Calculated properties

## CO (Pnma), at 2 GPa
rev-vdW-DF2 results
remark: doubtful
orientationally averaged effective hole mass (harmonic average): 3.562 mₑ

## NaBa4Ta3O12 (Im-3m), under +3% shear between [110] and [001]
HSEsol+SOC results
remark: doubtful: the result may have an error that comes from the set-up or the analysis
orientationally averaged effective hole mass (harmonic average): 0.913 mₑ

## PBr2 (P-1)
rev-vdW-DF2 results
orientationally averaged effective hole mass (harmonic average): 1.300 mₑ

## Li9BiSb2 (Immm), -1.5% biaxial strain parallel to (001)
DFT (PBEsol) results
orientationally averaged effective hole mass (harmonic average): 0.251 mₑ
energy difference ΔE with respect to the unstrained lattice: 2.290 meV/atom
mean in-plane stress (negative in compression): -1.445 GPa

## 21R-silicon carbide
DFT (PBEsol) results
remark: doubtful: the result may have an error that comes from the set-up or the analysis
orientationally averaged effective hole mass (harmonic average): 0.620 mₑ
measured: SiC (alpha, wurtzite, P63mc): hole mass = 1 m_e (300 K)

## C6H6N2O2Te (P-1), under an applied pressure of 1.5 GPa
HSE06+D3(BJ) results
remark: doubtful
orientationally averaged effective hole mass (harmonic average): 1.848 mₑ

## C4H7BrINO2 (Cc)
DFT (PBEsol) results
orientationally averaged effective hole mass (harmonic average): 3.608 mₑ

## K3Ba6SbAs2O3 (C2/m)
DFT-LDA results
orientationally averaged effective hole mass (harmonic average): 0.174 mₑ